Computed values

| Formula | System | Functional | Remark | Result |
|---|---|---|---|---|
| reaction SiOCl(OH)(g) + e⁻ → SiCl(OH)⁺(g) + O(g) + 2e⁻ | - | B2GP-PLYP-D3(BJ)//ωB97X-D3(BJ) | not checked against measurements | thermochemical threshold at 0 K 14.85 eV |
| polar Pca2₁ HfO₂ containing Al on 6.25% of cation sites together with compensating O-site vacancies on 1.56% of O sites | film orientation (111), biaxial strain -1%, one Hf₃₀Al₂O₆₃ SQS, switching path: uniform, via tetragonal | PBEsol | the same calculation in r2SCAN+rVV10 missed its lab check; the tetragonal structure is distorted; real films switch at far lower fields | forward-switching intrinsic Ec, from the steepest gradient of the energy–polarization path 7.9 MV/cm; intrinsic coercive field from the maximum slope of the switching path, backward 5.2 MV/cm |
| baddeleyite-type hafnium(IV) oxide | Hf vacancy, total magnetic moment 1 μB for q = -3 and 0 μB for q = -4 | HISS | one charge is never the lowest (negative U); the host also self-traps holes; from an extrapolated curve; such barriers missed their lab check, and real ones can be far lower | classical barrier for hole capture at charge state -4 (configuration-coordinate diagram) 0.18 eV |
| Σ5 (110)/(7-10)[001] asymmetric tilt grain boundary in fcc Al | - | r2SCAN | - | minimum Al–Al separation 2.54 Å |